Calculated properties

Q: What does ωB97X-D3(BJ) give for gaseous Cr(CO)5(OH2)⁻ (doublet, in loosely held pieces, anion of: aquapentacarbonylchromium)?
A: The Hirshfeld partial charge on chromium is 0.13 e and the Cr Hirshfeld spin population is 0.29.

Task: estimate the ωB97X-D3(BJ) result for gaseous CrO2(NEtMe)2⁻ (doublet, anion of: bis(ethylmethylamido)dioxochromium).
Answer: Hirshfeld partial charge on chromium 0.62 e, Hirshfeld charge on each O atom -0.47 e, Hirshfeld charge on each ethylmethylamido ligand -0.35 e, Cr Hirshfeld spin population 0.92, Hirshfeld spin population per O atom -0.01 and Hirshfeld spin population on each ethylmethylamido ligand 0.05